Calculated properties

- Ga4Co5Ge in P4/mmm, #123: r²SCAN interband ε2 (0.5 eV) 37, interband ε2 (0.75 eV) 29, interband ε2 (1 eV) 22, interband ε2 (1.25 eV) 20, interband ε2 (1.5 eV) 18, interband ε2 (2 eV) 16
- Sn5Ag6Ca3 in Immm, #71: r²SCAN interband ε2 (0.5 eV) 41, interband ε2 (0.75 eV) 29, interband ε2 (1 eV) 21, interband ε2 (1.25 eV) 20, interband ε2 (1.5 eV) 19, interband ε2 (2 eV) 21
- MoZrB3 in Cmcm, #63: r²SCAN interband ε2 (0.5 eV) 55, interband ε2 (0.75 eV) 41, interband ε2 (1 eV) 32, interband ε2 (1.25 eV) 30, interband ε2 (1.5 eV) 30, interband ε2 (2 eV) 25
- MgScLa4 in P4/mmm, #123: r²SCAN interband ε2 (3 eV) 8.2, interband ε2 (5 eV) 3.5
- Ag2PtSc3 in Cmmm, #65: r²SCAN interband ε2 (0.5 eV) 63, interband ε2 (0.75 eV) 24, interband ε2 (1 eV) 14, interband ε2 (1.25 eV) 9.9, interband ε2 (1.5 eV) 8.1, interband ε2 (2 eV) 6.7
- Ga2Ag4Ba in Cmmm, #65: r²SCAN interband ε2 (0.5 eV) 50, interband ε2 (0.75 eV) 39, interband ε2 (1 eV) 26, interband ε2 (1.25 eV) 21, interband ε2 (1.5 eV) 17, interband ε2 (2 eV) 15
- Zn3Ni2La in P6/mmm, #191: r²SCAN interband ε2 (0.5 eV) 70, interband ε2 (0.75 eV) 40, interband ε2 (1 eV) 37, interband ε2 (1.25 eV) 21, interband ε2 (1.5 eV) 16, interband ε2 (2 eV) 12
- PtSbSe4 in C2/m: r2SCAN+rVV10 interband ε2 (0.5 eV) 5.3, interband ε2 (0.75 eV) 6.9, interband ε2 (1 eV) 7.0, interband ε2 (1.25 eV) 9.3, interband ε2 (1.5 eV) 8.6, interband ε2 (2 eV) 12
- Ag4CaSb2 in R-3m, #166: r²SCAN interband ε2 (0.5 eV) 8.2, interband ε2 (0.75 eV) 3.1, interband ε2 (1 eV) 1.4, interband ε2 (1.25 eV) 3.9, interband ε2 (1.5 eV) 8.2, interband ε2 (2 eV) 27
- TbB6 in Pm-3m: r²SCAN interband ε2 (3 eV) 5.6, interband ε2 (5 eV) 8.6
- In3Se4 in C2/m, #12: r2SCAN+rVV10 interband ε2 (0.5 eV) 8.6, interband ε2 (0.75 eV) 4.7, interband ε2 (1 eV) 2.6, interband ε2 (1.25 eV) 2.6, interband ε2 (1.5 eV) 4.3, interband ε2 (2 eV) 4.8
- Al5Ag5Ba2 in Amm2, #38: r²SCAN interband ε2 (3 eV) 13, interband ε2 (5 eV) 4.6
- Mo6LaTe8 in R-3, #148: r2SCAN+rVV10 interband ε2 (3 eV) 17, interband ε2 (5 eV) 9.9
- La3IrC4 in C2/m: r²SCAN interband ε2 (3 eV) 9.8, interband ε2 (5 eV) 6.1
- MnCoCuZn in F-43m: r²SCAN interband ε2 (0.5 eV) 7.5, interband ε2 (0.75 eV) 10, interband ε2 (1 eV) 16, interband ε2 (1.25 eV) 18, interband ε2 (1.5 eV) 25, interband ε2 (2 eV) 15
- RhCoLaAs2 in P4/nmm, #129: r²SCAN interband ε2 (3 eV) 14, interband ε2 (5 eV) 9.9